DFT results

Within r2SCAN+rVV10, Al₂Se₂S (space group #109) is found to have a mean on-site force constant Φ_ii of Al of 186 N/m, a mean on-site force constant Φ_ii of Se of 150 N/m and a mean on-site force constant Φ_ii of S of 135 N/m. Ti₂Al₂BaO₈ (space group #147) (absolute temperature 300 K) was studied in DFT (r2SCAN), where its frequency at which the normalised accumulated lattice thermal conductivity reaches 50% equals 65 cm^-1 and its frequency at which the normalised accumulated lattice thermal conductivity reaches 90% equals 280 cm^-1.